DFT-r2SCAN run on TiMn6Sn5Ge (P6mm) finished: volumetric mass density = 7.40 g/cm^3, decomposition energy ΔE_d (compound minus competing phases) = 116 meV atom⁻¹, cohesive energy per atom = 3.46 eV/atom, DOS at E_F = 0.70 per eV per atom
DFT-r2SCAN run on ScFe6Ga6 (Immm) finished: volumetric mass density = 7.37 g/cm^3, cohesive energy per atom = 4.05 eV/atom
DFT-r2SCAN run on Cs2NaAl3F12 (R-3m) finished: volumetric mass density = 3.82 g/cm^3, decomposition energy ΔE_d (compound minus competing phases) = -28 meV atom⁻¹, cohesive energy per atom = 4.99 eV/atom
DFT-r2SCAN run on Be3Al2Si5C8 (R3m) finished: volumetric mass density = 3.03 g/cm^3, decomposition energy ΔE_d (compound minus competing phases) = 49 meV atom⁻¹, cohesive energy per atom = 5.95 eV/atom
r²SCAN+rVV10 run on PbThO3 (C2/m), no spin finished: volumetric mass density = 9.45 g/cm^3, cohesive energy per atom = 6.53 eV/atom
DFT-PBE run on LuRuB4 (Cmmm) finished: volumetric mass density = 8.96 g/cm^3, decomposition energy ΔE_d (compound minus competing phases) = -15 meV atom⁻¹, cohesive energy per atom = 6.61 eV/atom, DOS at E_F = 0.20 per eV per atom
DFT-r2SCAN run on K3Ag(CN)3 (P-1) finished: volumetric mass density = 1.88 g/cm^3, cohesive energy per atom = 4.44 eV/atom
DFT-r2SCAN run on LiVO2 (Cm), no spin finished: volumetric mass density = 4.45 g/cm^3, cohesive energy per atom = 5.50 eV/atom [observed: LiVO2 (R-3m): density 4.4 g/cm³]
DFT-r2SCAN run on Ta2RhIrSn2 (F-43m) finished: volumetric mass density = 12.62 g/cm^3, decomposition energy ΔE_d (compound minus competing phases) = -1 meV atom⁻¹, cohesive energy per atom = 6.36 eV/atom
DFT-r2SCAN run on KCo3CrS5 (R3m) finished: volumetric mass density = 3.76 g/cm^3, decomposition energy ΔE_d (compound minus competing phases) = 20 meV atom⁻¹, cohesive energy per atom = 4.12 eV/atom
DFT-r2SCAN run on Gd3HgB (Pm-3m) finished: volumetric mass density = 8.72 g/cm^3, cohesive energy per atom = 3.92 eV/atom, DOS at E_F = 0.81 per eV per atom
DFT-r2SCAN run on Lu2Co2Ga (Immm) finished: volumetric mass density = 10.35 g/cm^3, decomposition energy ΔE_d (compound minus competing phases) = 29 meV atom⁻¹, cohesive energy per atom = 4.56 eV/atom, DOS at E_F = 0.71 per eV per atom